- a-InGaZnO$_4$ (cooling rate 270 K/ps), Ga atom (bonded to 5 O; to 4 O without the defect; 2.47 Å from the defect) at interstitial H (charge +1; as a hydroxyl; nearest metals Ga at 2.3 Å, Ga at 2.5 Å, In at 3.2 Å, Ga at 3.4 Å and In at 3.5 Å): LAK on r2SCAN geometries (remark: such values missed their lab check; a learned potential made the glass; includes a lasting rearrangement of the glass) ⁷¹Ga C_Q 20.1 MHz